First-principles data

compound, space group, case, method, result
YAgBi₂₂Al₈O₄₈, Pm, -, the Bethe-Salpeter equation (on r2SCAN's bands), BSE-calculated electron–hole binding energy of the lowest-lying spin-singlet exciton 0.525 eV; singlet–triplet energy gap ΔE_ST 162.1 meV
InGeAsO₆, P3̄1c, -, the Bethe-Salpeter equation (on r2SCAN's bands), BSE-calculated electron–hole binding energy of the lowest-lying spin-singlet exciton 0.235 eV; energy separation from S_1 to the first bright excitonic state 0.000 meV; energy of the first non-dark singlet exciton relative to the lowest singlet 0.000 meV; total oscillator strength density of the lowest-lying bright exciton 0.23 per nm³; first bright exciton's oscillator strength in its most strongly absorbed polarisation 0.7 per nm³; singlet–triplet energy gap ΔE_ST 24.7 meV
Mg₁₆TcAs₇N₂₄, Pm, -, the Bethe-Salpeter equation (on r2SCAN's bands), BSE-calculated electron–hole binding energy of the lowest-lying spin-singlet exciton 1.490 eV; singlet–triplet energy gap ΔE_ST 550.7 meV
InGa3(BO3)4, R32, gap: G0W0, the Bethe-Salpeter equation (on r2SCAN's bands), BSE-calculated electron–hole binding energy of the lowest-lying spin-singlet exciton 0.573 eV; energy separation from S_1 to the first bright excitonic state 0.000 meV; energy of the first non-dark singlet exciton relative to the lowest singlet 0.000 meV; total oscillator strength density of the lowest-lying bright exciton 0.13 per nm³; first bright exciton's oscillator strength in its most strongly absorbed polarisation 0.2 per nm³; singlet–triplet energy gap ΔE_ST 117.2 meV
CsGaSe₂, C2/c, gap: HSE06, the Bethe-Salpeter equation (on r2SCAN's bands), BSE-calculated electron–hole binding energy of the lowest-lying spin-singlet exciton 0.999 eV; energy separation from S_1 to the first bright excitonic state 790 meV; energy of the first non-dark singlet exciton relative to the lowest singlet 490 meV; total oscillator strength density of the lowest-lying bright exciton 0.80 per nm³; first bright exciton's oscillator strength in its most strongly absorbed polarisation 2.4 per nm³; singlet–triplet energy gap ΔE_ST 186.9 meV
α-quartz-type GaAsO₄, P3₁21, gap: G0W0, the Bethe-Salpeter equation (on r2SCAN's bands), BSE-calculated electron–hole binding energy of the lowest-lying spin-singlet exciton 0.822 eV; energy of the first non-dark singlet exciton relative to the lowest singlet 0.000 meV; singlet–triplet energy gap ΔE_ST 345.8 meV
Ca₅Zn₇Mo₆O₃₀, P1̄, gap: HSE06, the Bethe-Salpeter equation (on r2SCAN's bands), BSE-calculated electron–hole binding energy of the lowest-lying spin-singlet exciton 1.062 eV; singlet–triplet energy gap ΔE_ST 124.8 meV
KNaSbAsF₁₀, P1, gap: HSE06, the Bethe-Salpeter equation (on r2SCAN's bands), BSE-calculated electron–hole binding energy of the lowest-lying spin-singlet exciton 1.849 eV; energy separation from S_1 to the first bright excitonic state 0.000 meV; energy of the first non-dark singlet exciton relative to the lowest singlet 0.000 meV; total oscillator strength density of the lowest-lying bright exciton 0.13 per nm³; first bright exciton's oscillator strength in its most strongly absorbed polarisation 0.4 per nm³; singlet–triplet energy gap ΔE_ST 1230.6 meV
K₂(NO₂)(NO₃), P1, gap: G0W0, the Bethe-Salpeter equation (on r2SCAN's bands), BSE-calculated electron–hole binding energy of the lowest-lying spin-singlet exciton 4.532 eV; energy separation from S_1 to the first bright excitonic state 3097 meV; energy of the first non-dark singlet exciton relative to the lowest singlet 0.000 meV; total oscillator strength density of the lowest-lying bright exciton 0.22 per nm³; first bright exciton's oscillator strength in its most strongly absorbed polarisation 0.6 per nm³; singlet–triplet energy gap ΔE_ST 1079.1 meV
Be₆BCl₃F₁₂, R3m, gap: G0W0, the Bethe-Salpeter equation (on r2SCAN's bands), BSE-calculated electron–hole binding energy of the lowest-lying spin-singlet exciton 4.038 eV; energy separation from S_1 to the first bright excitonic state 1489 meV; energy of the first non-dark singlet exciton relative to the lowest singlet 1489 meV; total oscillator strength density of the lowest-lying bright exciton 1.19 per nm³; first bright exciton's oscillator strength in its most strongly absorbed polarisation 1.8 per nm³; singlet–triplet energy gap ΔE_ST 193.8 meV
As₂S₉, R32, gap: G0W0, the Bethe-Salpeter equation (on r2SCAN's bands), BSE-calculated electron–hole binding energy of the lowest-lying spin-singlet exciton 0.926 eV; energy separation from S_1 to the first bright excitonic state 0.000 meV; energy of the first non-dark singlet exciton relative to the lowest singlet 0.000 meV; total oscillator strength density of the lowest-lying bright exciton 0.49 per nm³; first bright exciton's oscillator strength in its most strongly absorbed polarisation 0.7 per nm³; singlet–triplet energy gap ΔE_ST 460.5 meV
SrCa₃N₂F₂, P2/c, -, the Bethe-Salpeter equation (on r2SCAN's bands), BSE-calculated electron–hole binding energy of the lowest-lying spin-singlet exciton 0.346 eV; energy separation from S_1 to the first bright excitonic state 40 meV; energy of the first non-dark singlet exciton relative to the lowest singlet 40 meV; total oscillator strength density of the lowest-lying bright exciton 0.37 per nm³; first bright exciton's oscillator strength in its most strongly absorbed polarisation 1.1 per nm³; singlet–triplet energy gap ΔE_ST 27.7 meV
Li₆TeS₂, Immm, -, the Bethe-Salpeter equation (on r2SCAN's bands), BSE-calculated electron–hole binding energy of the lowest-lying spin-singlet exciton 0.283 eV; energy of the first non-dark singlet exciton relative to the lowest singlet 0.000 meV
Pb₁₆PdZr₃Ti₁₂O₄₈, P4mm, -, the Bethe-Salpeter equation (on r2SCAN's bands), BSE-calculated electron–hole binding energy of the lowest-lying spin-singlet exciton 0.449 eV
BaY₂O₄, Pnma, -, the Bethe-Salpeter equation (on r2SCAN's bands), BSE-calculated electron–hole binding energy of the lowest-lying spin-singlet exciton 0.444 eV; energy of the first non-dark singlet exciton relative to the lowest singlet 257 meV; singlet–triplet energy gap ΔE_ST 25.7 meV
Cs₆Ta₅NbBrF₃₅, P1, gap: HSE06, the Bethe-Salpeter equation (on r2SCAN's bands), BSE-calculated electron–hole binding energy of the lowest-lying spin-singlet exciton 2.654 eV; singlet–triplet energy gap ΔE_ST 268.0 meV
Mg₁₁Al₂O₂(NH)₂(CN₂)₉Cl₂, P3̄m1, gap: HSE06, the Bethe-Salpeter equation (on r2SCAN's bands), BSE-calculated electron–hole binding energy of the lowest-lying spin-singlet exciton 0.272 eV; energy of the first non-dark singlet exciton relative to the lowest singlet 272 meV; singlet–triplet energy gap ΔE_ST 0.000 meV
BaBiO₂(IO₃), Cmc2₁, -, the Bethe-Salpeter equation (on r2SCAN's bands), BSE-calculated electron–hole binding energy of the lowest-lying spin-singlet exciton 0.624 eV; energy of the first non-dark singlet exciton relative to the lowest singlet 0.000 meV; singlet–triplet energy gap ΔE_ST 231.8 meV
Rb₅Ti₄O₆F₉, Cm, -, the Bethe-Salpeter equation (on r2SCAN's bands), BSE-calculated electron–hole binding energy of the lowest-lying spin-singlet exciton 1.330 eV; energy separation from S_1 to the first bright excitonic state 192 meV; energy of the first non-dark singlet exciton relative to the lowest singlet 159 meV; total oscillator strength density of the lowest-lying bright exciton 0.33 per nm³; first bright exciton's oscillator strength in its most strongly absorbed polarisation 1.0 per nm³
Bi₈Al₂CrSi₉O₃₆, Pm, gap: G0W0, the Bethe-Salpeter equation (on r2SCAN's bands), BSE-calculated electron–hole binding energy of the lowest-lying spin-singlet exciton 0.976 eV; singlet–triplet energy gap ΔE_ST 416.3 meV
RbNaGe₂O₅, P2₁/c, -, the Bethe-Salpeter equation (on r2SCAN's bands), BSE-calculated electron–hole binding energy of the lowest-lying spin-singlet exciton 1.003 eV; energy separation from S_1 to the first bright excitonic state 9 meV; energy of the first non-dark singlet exciton relative to the lowest singlet 9 meV; total oscillator strength density of the lowest-lying bright exciton 0.43 per nm³; first bright exciton's oscillator strength in its most strongly absorbed polarisation 1.3 per nm³; singlet–triplet energy gap ΔE_ST 246.5 meV